[SevenNet-l3i5 (machine-learned potential)] GdTaO4 in P2/c: energy of formation = -3.23 eV per atom
[r2SCAN meta-GGA] Rh5NiAl4 in P4/mmm: energy of formation = -0.93 eV per atom
[HSE06 hybrid DFT] Ba2TiSnO6 in P4/mmm: energy of formation = -2.79 eV per atom
[r2SCAN-L] ordered inverse spinel magnesium orthotitanate: energy of formation = -3.10 eV per atom [measured: Mg2TiO4 (Fd-3m): formation enthalpy -2164 kJ/mol, or -3.2046 eV/atom (298 K)]
[DFT (PBEsol)] MoCo2Pt in I-4m2: energy of formation = -0.12 eV per atom
[r2SCAN+SOC] CaScSe2 in R-3m (remark: doubtful: it includes the strain energy of another functional's geometry): energy of formation = -2.04 eV per atom
[r2SCAN meta-GGA] Ag2AlGaTe4 in Pc: energy of formation = -0.32 eV per atom
[rVV10] HfZrNbS6 in P312: energy of formation = -1.47 eV per atom
[r2SCAN meta-GGA] FePt2Ni8 in C2/m: energy of formation = -0.09 eV per atom
[HSE06 hybrid DFT] La3Fe2B2N3 in I4/mmm (remark: doubtful: it includes the strain energy of another functional's geometry): energy of formation = -0.89 eV per atom
[PET-OMat-S (machine-learned potential)] CdHg2STe2 in Cmc2_1: energy of formation = -0.27 eV per atom
[DFT (PBEsol)] Hf3Ti4CN6 in R3m: energy of formation = -1.75 eV per atom
[r2SCAN+D3(BJ)] Sb6TeO12 in R-3: energy of formation = -1.39 eV per atom
[PET-OMat-S (machine-learned potential)] MgZn3C4N8 in R-3m: energy of formation = -0.24 eV per atom
[HSE06 hybrid DFT] Bi2SO6 in C2/c: energy of formation = -1.34 eV per atom
[DFT (PBEsol)] Ba3PdO4 in I4/mmm: energy of formation = -2.06 eV per atom
[vdW-DF3-opt2] YSc2In2N5 in I4/mmm (remark: doubtful: it includes the strain energy of another functional's geometry): energy of formation = -1.15 eV per atom
[r2SCAN+D3(BJ)-ATM] Ba2Zn2O2SeTe in P3m1: energy of formation = -1.92 eV per atom
[DFT (PBEsol)] CaPd2InGa in P4/nmm: energy of formation = -0.68 eV per atom
[DFT (PBEsol)] Ba3CaS4 in Cmmm: energy of formation = -2.11 eV per atom
[PET-OMat-S (machine-learned potential)] Fe3CoNi4 in R3m: energy of formation = 0.02 eV per atom
[r2SCAN meta-GGA] La2Ir2Ni in Immm: energy of formation = -0.62 eV per atom
[DFT (PBEsol)] pyrite-type magnesium peroxide: energy of formation = -1.82 eV per atom [measured: formation enthalpy -148.9 kcal/mol (298 K)]
[PET-MAD-S 1.6 (machine-learned potential)] Rb2WClI2Br3 in Fmm2: energy of formation = -1.23 eV per atom